bare (010) surface of NiSi (space group Pnma, b < a and b < c), surface Ni atom (bonded to 5 Si, and to B of the adsorbate; 0.1 Å below the adsorbate-free surface's top heavy atom) beside intact adsorbed BH3, surface coverage 0.89 nm⁻² / RPBE ΔSCF on r2SCAN+rVV10 geometries (remark: its lab check passed, but had no case like this; the thin slab distorts; the surface is metastable, as it has a lower form; its calibration, in a metal, may not carry over) / Ni 2p3/2 binding energy (referenced to the Fermi level, calibrated to one measured line): 853.09 eV
clean Ni(111), surface Ni atom (bonded to 9 Ni, and to Cl of the adsorbate; level with the adsorbate-free surface's top heavy atom; one of 3 alike) beside reacted MoO2Cl2 (split into ClMoO2 (on Ni) and Cl (on Ni)), surface coverage 1.20 nm⁻² / RPBE ΔSCF on r2SCAN+rVV10 geometries (remark: its lab check passed, but had no case like this; its calibration, in a metal, may not carry over; other products may be lower; about the mean of a spin-split line) / Ni 2p3/2 binding energy (referenced to the Fermi level, calibrated to one measured line): 851.84 eV